Within PBEsol, cubic ScB12 (at p = 6 GPa) is found to have a near-Fermi-level density of states (DOS, window half-width ≈ 0.4 eV) of 0.078 states/eV per atom.